SrFe2O6 in P-31m by PBEsol+U -> volume 12.4 Å³ per atom
Cd2STe in Pmn21, neutral Cu interstitial, 32-atom cell, from the pure elements by r2SCAN -> defect formation energy 2.00 eV
LaCuGe$_{2}$ in Cmcm, orthorhombic by MVS -> density of states within about 0.2 eV of the Fermi level 0.224 states/eV per atom
V$_{3}$SiC in Pnma, orthorhombic, (001) slab, 11.1-Å-thick slab by r2SCAN -> surface energy 2.86 J/m²
MgPd$_{2}$In in P4/mmm, tetragonal by RPA@r²SCAN (remark: doubtful: the cell and its end members may not have kept one structure) -> energy of mixing from Pd3In and Mg3In in the Pm-3m structure -349.1 meV/atom
Nb3Au in Pm-3n, Y substituting for Nb, 1 in 24 by r²SCAN+SOC -> density of states within about 0.4 eV of the Fermi level 1.060 states/eV per atom
CaZn$_{2}$GaSi, (100)-oriented film, slab thickness of about 8 Å, surface indexed in the ordered cell by r2SCAN -> work function 4.00 eV
Sc$_{5}$SbSe$_{5}$, (100)-oriented film, film thickness ~12 Å, plane indexed on the ordered lattice, Bi replacing the outermost Sc atoms by HSE06 -> calculated band gap 0.59 eV
AgCu2TiS4 in I-42m, Sb substituting for S, 1 in 16 by PBEsol -> substitution energy 1.29 eV
Ca$_{2}$YAgSe$_{4}$ in P2/m, monoclinic by r2SCAN -> elastic Debye temperature 278.0 K
Mn$_{2}$CoZn in F-43m, cubic, (110) slab, 4.0-Å-thick slab by HSE06 (remark: doubtful) -> density of states within about 0.2 eV of the Fermi level 0.396 states/eV per atom, spin polarisation near the Fermi level -20.50 %
TaRu$_{3}$ in C2/m, monoclinic, neutral $\mathrm{V_{Ru}}$ (site 3 of 3), 32-site supercell, μ_Ta at the Ta-rich limit by PET-OMAD-S (machine-learned potential) -> defect formation energy 2.37 eV
Ba$_{2}$La$_{2}$Co$_{4}$O$_{11}$ in Pmmm, orthorhombic, neutral $\mathrm{V_{Co}}$ (6-fold site), 38-atom supercell, elemental reference states by HSE06 (remark: doubtful: it includes the strain energy of another functional's geometry) -> defect formation energy 3.75 eV
zinc metavanadate in Amm2, orthorhombic, (110) slab, 5.6-Å-thick slab by PBEsol -> surface energy 0.43 J/m²
In$_{4}$GaTe$_{3}$Se$_{2}$ in R-3m, rhombohedral by r²SCAN+SOC (remark: doubtful: it includes the strain energy of another functional's geometry) -> energy of formation -0.40 eV per atom
Zr2Ir6B in P4/mmm, Sc substituting for Zr, 1 in 8 by r²SCAN-L -> density of states within about 0.4 eV of the Fermi level 0.404 states/eV per atom
NaFeO6I in P312, (11-20) surface, 7.5 Å film by r²SCAN+rVV10 -> net moment 0.37 μB per atom
Si$_{2}$S$_{3}$O in C2, monoclinic by MACE-MPA-0 (machine-learned potential) -> shear modulus (Hill average) 21.87 GPa, Young's modulus (Hill average) 53.47 GPa, energy of mixing from SiS2 and SiO2 in the I-42d structure 96.03 meV/atom, Poisson's ratio (Hill average) 0.223, longitudinal speed of sound in a polycrystal 5.325 km/s, transverse speed of sound in a polycrystal 3.181 km/s
ScIrCoB2 in I-4m2, neutral Co vacancy, 25-atom cell by PBEsol -> density of states within about 0.4 eV of the Fermi level 0.460 states/eV per atom
YTaN2O in Pmc21, neutral N vacancy (site 1 of 2), 40-atom cell, from the pure elements by PBEsol -> defect formation energy 3.19 eV
MnPd$_{6}$Bi in P4/mmm, tetragonal by PBEsol -> density of states within about 0.4 eV of the Fermi level 0.674 states/eV per atom, spin polarisation near the Fermi level 10.79 %, largest spin moment on one atom 3.991 μB
LiC$_{2}$HO$_{2}$ in P-1, triclinic, $\mathrm{S_{O}}$ (site 2 of 2), 1 out of 16 by GW (G₀W₀@r²SCAN) -> calculated widest gap near the Fermi level 4.819 eV, calculated gap between filled and empty levels 4.819 eV
Bi2SSeI2 in Pm, sheet, 3 layers by HSE06+D3 -> mean distance to the nearest neighbour 2.872 Å, height between the outermost atoms 17.76 Å, mean spacing of the layers 6.932 Å
InGaAlN$_{3}$ in Cc, monoclinic, $\mathrm{Si_{N}}$ (next to 1 Al, 2 Ga and 1 In), doped with 16.7% silicon by PBEsol (remark: doubtful) -> net spin moment of the cell 0.314 μB, largest spin moment on one atom 0.082 μB